At the DFT (PBEsol) level, TlPbI3 (space group Pm-3m) shows a shear modulus (VRH average) of 6.02 GPa, a VRH-averaged elastic modulus E of 16.26 GPa, a C11 of 46.56 GPa, a C12 of 4.04 GPa, a C44 of 1.62 GPa and a Poisson's ratio from the Hill-averaged bulk and shear moduli of 0.351.